ZB GaAs, V_As–C_As center, q = 0, point group C1 | r2SCAN | average C–Ga bond length (3 bonds of the defect C, 64-site supercell, single k-point) 2.034 Å | total spin moment m_spin 0 μB